DFT results

When K2SiBr6 in I4/m, #87 is calculated with PET-OMat-S+D3(BJ) (machine-learned potential), the lowest optical phonon frequency at Γ (imaginary shown as negative) is 23.98 cm^-1.